According to PBEsol on HSE06 geometries, Rh on Si's site in 4H-SiC (P63mc) (4H polytype, charge 0, spin 1/2, on the hexagonal site of Si, about Cs symmetry, nucleus: C with 3 Si at 1.84 to 1.85 Å and 1 Rh at 2.06 Å, 2.06 Å from the atom with the most spin) has an isotropic ¹³C hyperfine coupling a of 34.5 MHz, an axial ¹³C hyperfine coupling b (A∥ = a + 2b) of 14.9 MHz and a net spin on the atom (in its Voronoi cell) of 0.169 electrons.